Computed values

ordered Mg₀.₅Zn₀.₅O (R3m, #160) by DFT-PBE (remark: doubtful: it includes the strain energy of another functional's geometry) -> heat of formation -1.99 eV atom⁻¹
magnesium zinc hafnium oxide (MgZn₃HfO₆) (R3m, #160) by DFT-PBE -> heat of formation -2.17 eV atom⁻¹
zinc tin sulfide (ZnSnS₂) (P6̄m2, #187) by rev-vdW-DF2 -> heat of formation -0.53 eV atom⁻¹
Cd2Zn3S5 (R3m) by DFT-PBEsol -> heat of formation -0.71 eV atom⁻¹
TaNbRu6 (P4/mmm) by PET-OMat-S (machine-learned potential) -> heat of formation -0.14 eV atom⁻¹
yttrium palladium silicide (YPd₂Si₂) (I4/mmm, #139) by DFT-r2SCAN (remark: doubtful: it includes the strain energy of another functional's geometry) -> heat of formation -0.98 eV atom⁻¹
Ga₃Al₃As₅Sb (P3m1, #156) by SevenNet-l3i5 (machine-learned potential) -> heat of formation -0.36 eV atom⁻¹
MoSeTe (R3m) by DFT (LDA) (remark: doubtful: it includes the strain energy of another functional's geometry) -> heat of formation -0.48 eV atom⁻¹
β-SnF2 (P212121) by SevenNet-l3i5 (machine-learned potential) -> heat of formation -2.32 eV atom⁻¹ [lab value: SnF2 (monoclinic, C2/c): formation enthalpy = -649 kJ/mol]
CsCdIBr₂ (P4/mmm, #123) by r2SCAN+D3(BJ) (remark: doubtful: it includes the strain energy of another functional's geometry) -> heat of formation -1.54 eV atom⁻¹
HfTiN2 (C2/m) by SevenNet-l3i5 (machine-learned potential) -> heat of formation -1.68 eV atom⁻¹
high quartz (silica) by PBE+D2 (remark: doubtful: it includes the strain energy of another functional's geometry) -> heat of formation -2.81 eV atom⁻¹ [lab value: SiO2 (alpha, P3121): formation enthalpy = -910.94 kJ/mol (298 K)]